Simulation summary

OH-terminated amorphous HfO2 (6.7 OH nm⁻²), reaction O-H* + HfCl4 → O-HfCl3* + HCl at a full inhibitor layer of benzoic acid (bound by PhCOOH + OH* → C7H5O2* + H2O; 5.0 per nm²), less one molecule per cell,, 1.19 nm² cell by r2SCAN+rVV10 (remark: not checked against measurements; a surface atom is drawn up, over an unknown barrier; one patch of a glass that a learned potential made; the inhibitors move aside, over an unknown barrier) -> reaction energy (from the separated reactants to the separated products) 0.32 eV